Calculated properties

* Sn2GeSiO8 (space group C2/m): vdW-DF-C09 volume per atom 10.7 Å3/atom
* WAlN<sub>2</sub> (space group P3m1, #156), (0001) in-plane biaxial strain of -1.2%: PBEsol volume per atom 10.9 Å3/atom